Crystal & Symmetry & Case & Theory & Remark & Result & experimental value \\
\hline
trigonal SiGe(11$\bar{2}$0) & P3m1, No. 156 & 7.9 Å film, hydrogen-capped & PBE+rVV10L & doubtful: it includes the strain energy of another functional's geometry & surface formation energy with respect to the bulk and H$_2$ molecules 0.345 J m⁻² & - \\
β-Si$_3$N$_4$(0001) & - & 4.4 Å film & PBEsol & - & electron affinity 4.64 eV & Si3N4 (amorphous): electron affinity = 2.1 eV \\